Computed values

formula  space group  case  theory  remark  result
PbGeP2  R3m  on the lattice of PbGeAs2  rev-vdW-DF2  -  calculated band gap 0.0 eV
HfSnPb2O6  R3m  -  PBEsol  -  mean electron effective mass 0.35 electron masses
HVO2  Cmcm  -  r2SCAN  -  formation energy -2.0 eV per atom
W2Zn3Mg3N8  Pm  -  PBEsol  -  lowest optical phonon at the zone centre (negative if imaginary) 106.8 cm⁻¹; mean electronic relative permittivity 5.892; long-wavelength refractive index (mean over directions) 2.427
ordered ZnS0.5Se0.5  P3m1  biaxial ε∥ = +1%, (0001) plane  PBE  -  static dielectric constant 10
Ta2HfCaO8  P2  -  PBE  -  formation energy -3.1 eV per atom
Sn3STe2  P-3m1  -  PBE  -  shear modulus (Hill average) 26.80 GPa; Young's modulus (Hill average) 66.81 GPa; elastic constant C11 77.91 GPa; elastic constant C12 23.45 GPa; elastic constant C13 32.30 GPa; elastic constant C33 63.55 GPa
Sn2AuCu2Pd  I4mm  -  WC  -  density of states within about 0.2 eV of the Fermi level 0.293 states/eV per atom
ordered Ge1.5Si1.5N4  R3  -  PET-OMat-S (machine-learned potential)  -  shear modulus (Hill average) 121.9 GPa; Young's modulus (Hill average) 308.0 GPa; elastic constant C11 406.1 GPa; elastic constant C12 133.3 GPa; elastic constant C13 108.8 GPa; elastic constant C33 439.8 GPa
ordered Hf0.75Zr0.25O2  P-4m2  biaxial ε∥ = -1%, (100) plane  PBE  -  volume 11 Å³ per atom
TlBiTe2  I4/mcm  -  PBEsol  doubtful: the cell is unstable against strain in DFT  elastic constant C11 38.04 GPa; elastic constant C12 12.91 GPa; elastic constant C13 16.23 GPa; elastic constant C33 52.84 GPa; elastic constant C44 -16.05 GPa
TiZrHf2O8  Cm  biaxial ε∥ = -1%, (010) plane  SevenNet-0 (machine-learned potential)  -  volume 14 Å³ per atom